{"compound": "Au2Al", "space_group": "I41/amd", "system": "(001) surface, 17.1 Å film", "method": "DFT-LDA", "density of states N(E) averaged over approximately EF ± 0.2 eV [states/eV per atom]": 0.299}
{"compound": "(101) ZnIn₈ surface", "space_group": "I4/mmm", "system": "film 8.2 angstroms in thickness", "method": "DFT (PBEsol)", "remark": "doubtful", "density of states N(E) averaged over approximately EF ± 0.2 eV [states/eV per atom]": 0.418}